cluster of 4 Mo atoms on the clean (100) surface of distorted cubic TaN, unreacted with the surface; RPBE (remark: the same calculation in r2SCAN+rVV10 missed its lab check; rests on an intact structure that is metastable against reacting with the surface; a soft, vacancy-free slab, unlike the real crystal); energy of the heaped or upright form less the flat-lying form 1.54 eV
4-atom Pt cluster on the bare TiN(100) surface, unreacted with the surface; RPBE (remark: the same calculation in r2SCAN+rVV10 missed its lab check; a larger cell may hold a lower, longer shape); energy of the heaped or upright form less the flat-lying form -0.28 eV